SrCa₂MgAg₄ [R-3m] by r2SCAN → imaginary part of the dielectric constant due to interband transitions at 3 eV 2.7, imaginary part of the dielectric constant due to interband transitions at 5 eV 3.2
SrTiRhP₂ [I-4m2] by r2SCAN → imaginary part of the dielectric constant due to interband transitions at 3 eV 11, imaginary part of the dielectric constant due to interband transitions at 5 eV 7.3
Mg₇Al₁₀ [R-3m] by r2SCAN → imaginary part of the dielectric constant due to interband transitions at 3 eV 8.5, imaginary part of the dielectric constant due to interband transitions at 5 eV 1.6
TiNbMoMn [F-43m] by r2SCAN → imaginary part of the dielectric constant due to interband transitions at 3 eV 21, imaginary part of the dielectric constant due to interband transitions at 5 eV 14
ZrNi₅Al₂ [I4/mmm] by r2SCAN → imaginary part of the dielectric constant due to interband transitions at 0.5 eV 36, imaginary part of the dielectric constant due to interband transitions at 0.75 eV 34, imaginary part of the dielectric constant due to interband transitions at 1 eV 33, imaginary part of the dielectric constant due to interband transitions at 1.25 eV 23, imaginary part of the dielectric constant due to interband transitions at 1.5 eV 28, imaginary part of the dielectric constant due to interband transitions at 2 eV 32
Y₃Pd₄Si₄ [Immm] by r2SCAN → imaginary part of the dielectric constant due to interband transitions at 3 eV 6.6, imaginary part of the dielectric constant due to interband transitions at 5 eV 8.1
RhPt₅Cu₂ [Pbam] by r2SCAN → imaginary part of the dielectric constant due to interband transitions at 0.5 eV 144, imaginary part of the dielectric constant due to interband transitions at 0.75 eV 101, imaginary part of the dielectric constant due to interband transitions at 1 eV 74, imaginary part of the dielectric constant due to interband transitions at 1.25 eV 42, imaginary part of the dielectric constant due to interband transitions at 1.5 eV 30, imaginary part of the dielectric constant due to interband transitions at 2 eV 22
Y₄Sn₃ [I-43d] by r2SCAN → imaginary part of the dielectric constant due to interband transitions at 3 eV 11, imaginary part of the dielectric constant due to interband transitions at 5 eV 8.0
TiMn₅Al₄ [P4/mmm] by r2SCAN → imaginary part of the dielectric constant due to interband transitions at 0.5 eV 53, imaginary part of the dielectric constant due to interband transitions at 0.75 eV 27, imaginary part of the dielectric constant due to interband transitions at 1 eV 19, imaginary part of the dielectric constant due to interband transitions at 1.25 eV 20, imaginary part of the dielectric constant due to interband transitions at 1.5 eV 18, imaginary part of the dielectric constant due to interband transitions at 2 eV 19
Sc₂MgPd₄Ga [R-3m] by r2SCAN → imaginary part of the dielectric constant due to interband transitions at 0.5 eV 65, imaginary part of the dielectric constant due to interband transitions at 0.75 eV 39, imaginary part of the dielectric constant due to interband transitions at 1 eV 30, imaginary part of the dielectric constant due to interband transitions at 1.25 eV 12, imaginary part of the dielectric constant due to interband transitions at 1.5 eV 5.8, imaginary part of the dielectric constant due to interband transitions at 2 eV 5.6
CrZn₂Ga [P4/mmm] by r2SCAN → imaginary part of the dielectric constant due to interband transitions at 0.5 eV 32, imaginary part of the dielectric constant due to interband transitions at 0.75 eV 27, imaginary part of the dielectric constant due to interband transitions at 1 eV 20, imaginary part of the dielectric constant due to interband transitions at 1.25 eV 28, imaginary part of the dielectric constant due to interband transitions at 1.5 eV 27, imaginary part of the dielectric constant due to interband transitions at 2 eV 25
YBi₂SbO₈ [Cmmm] by r2SCAN → imaginary part of the dielectric constant due to interband transitions at 0.5 eV 6.5, imaginary part of the dielectric constant due to interband transitions at 0.75 eV 10, imaginary part of the dielectric constant due to interband transitions at 1 eV 2.0, imaginary part of the dielectric constant due to interband transitions at 1.25 eV 0.27, imaginary part of the dielectric constant due to interband transitions at 1.5 eV 0.02, imaginary part of the dielectric constant due to interband transitions at 2 eV 0.26